Simulation summary

Crystal, System, Functional, Remark, Ground-state Bader charge of C [e], "Final-state partial charge on C from Bader analysis, including the charge of the core hole [e]", Extra electrons in the adsorbate's Bader volumes with the core hole relative to the ground state (overestimate of charge transfer)
bare a-InGaZnO₄ surface, "C atom (in C6H15InN; bonded to 3 H and N; one of 2 alike) of reacted (3-dimethylaminopropyl)dimethylindium (split into C6H15InN (on O) and CH3 (on In)), at a coverage of 0.86/nm²", r2SCAN on r2SCAN+rVV10 geometries, "one small patch, and a learned potential made the glass; other products may be lower", 0.24, -0.80, 0.11